DFT results

Formula & Case & Theory & Remark & ¹⁷O C_Q [MHz] \\
\hline
low-density amorphous structure of InGaZnO$_4$ at 5.24 grams per cubic centimetre & O atom (bonded to 1 In and 2 Ga; 3.07 Å from the defect) at an O vacancy (charge +2; the missing O was bonded to 2 In and 1 Ga; nearest metals In at 2.4 Å, Ga at 2.5 Å, In at 2.6 Å, Ga at 3.2 Å and In at 3.4 Å) & LAK on r²SCAN geometries & such values missed their lab check; a learned potential made the glass & 4.47 \\